Compound & Space group & Functional & E_form [eV per atom] \\
\hline
CaNiF6 & R-3 & r2SCAN+U+rVV10 & -2.59 \\
CdMg2S3 & P-3m1 & r2SCAN+rVV10 & -1.37 \\
AlGa2P3 & I-4m2 & r2SCAN & -0.60 \\
GdPdSi3 & I4mm & r2SCAN+rVV10 & -0.64 \\